Calculated properties

formula & space group & functional & result \\
\hline
P2 Pb3 Se6 & P-3, #147 & DFT (r2SCAN) & mass density 6.050 g/cm^3; mean NN distance 2.494 Å; lattice parameter a 7.368 Å; c 6.757 Å; average distance from Pb to its 6 nearest neighbors 3.123 Å \\
Nb2 Pt1 Zr1 & Ama2, #40 & DFT (r2SCAN) & mass density 10.81 g/cm^3; mean NN distance 2.691 Å; lattice parameter a 5.244 Å; unit-cell edge length b 7.453 Å; c 7.424 Å; average distance from Nb to its 14 nearest neighbors 3.051 Å \\
BaCaAuO2Cl & P2/m & hybrid DFT (HSE06) & mass density 5.416 g/cm^3; mean NN distance 2.324 Å; lattice parameter a 7.061 Å; unit-cell edge length b 4.005 Å; c 9.856 Å; lattice parameter β (conventional cell) 103.6 deg \\
Ag2 Se4 Zn1 Zr1 & Fmm2, #42 & DFT-PBEsol & mass density 5.600 g/cm^3; mean NN distance 2.505 Å; average distance from Ag to its 4 nearest neighbors 2.598 Å \\
Au1 In2 Mg2 Pd1 Zr2 & P-4m2, #115 & DFT (r2SCAN) & mass density 8.027 g/cm^3; mean NN distance 2.942 Å; average distance from Pd to its 8 nearest neighbors 2.936 Å; average distance from Au to its 8 nearest neighbors 2.963 Å \\
Al8 Co1 Ni1 Rh6 & I4/mmm, #139 & DFT (r2SCAN) & mass density 7.712 g/cm^3; mean NN distance 2.538 Å; lattice parameter a 4.184 Å; c 23.39 Å; average distance from Co to its 8 nearest neighbors 2.490 Å; average distance from Ni to its 8 nearest neighbors 2.490 Å \\
Au3 Bi2 Sb1 Sn3 & P1, #1 & DFT (r2SCAN) & mass density 10.34 g/cm^3; mean NN distance 2.780 Å; lattice parameter a 6.691 Å; unit-cell edge length b 6.977 Å; c 6.990 Å; average distance from Sb to its 4 nearest neighbors 2.805 Å \\
Ba1 O9 Pb2 Sc4 & R-3m, #166 & hybrid DFT (HSE06) & mass density 6.428 g/cm^3; mean NN distance 2.167 Å; lattice parameter a 5.768 Å; c 23.55 Å; average distance from Ba to its 9 nearest neighbors 2.953 Å; average distance from Pb to its 9 nearest neighbors 2.814 Å \\